First-principles data

Formula, Space group, System, Method, E_b of one added Fe atom [eV], Volume change on inserting one Fe atom [Å3], Fe-induced change in net cell magnetic moment (one atom added) [Bohr magnetons]
Hf4N5, I4/m, interstitial Fe, r²SCAN, -0.35, -1.6, 3.66
o-Zr3N4, -, interstitial iron atom (Fe_i), r²SCAN, -2.20, 5.2, 0.00